Computed values

Task: estimate the PBEsol result for alpha-B (pressure: 2.5 GPa).
Answer: lowest ω_opt(Γ) (< 0 if imaginary) 488.5 cm^-1, orientation-averaged phonon thermal conductivity at 300 K 118.5 W/m·K, κ_L perpendicular to c at 300 K 91.15 W/m·K, κ_L along the c axis at 300 K 173.1 W/m·K and isotropic average of the lattice thermal conductivity tensor at 300 K in the absence of isotopic disorder 138.5 W/m·K
Experiment gives B (phase not stated) at ambient pressure a thermal conductivity of 27 W/(m K) (crystalline) and a thermal conductivity of 27 W/(m K) (near room temperature). Experiment gives B (rhombohedral, R-3m) at ambient pressure a thermal conductivity of 27 W/(m K) (298 K).